Simulation summary

Q: What does r2SCAN give for trigonal Ti2ScN3 (P-3m1)?
A: The highest Γ-point phonon frequency without LO–TO splitting is 583 cm⁻¹.

Task: estimate the r2SCAN result for orthorhombic Zn2Ni3Ca (Cmmm).
Answer: highest Γ-point phonon frequency without LO–TO splitting 288 cm⁻¹